DFT results

With r2SCAN, we obtain for the (Li(Ga) + Hᵢ) complex in GaN (charge -1, C3v symmetry, atom: the defect's H, with 1 N and 1 Li as neighbours) a bond angle θ(N-H-Li) of 180 degrees.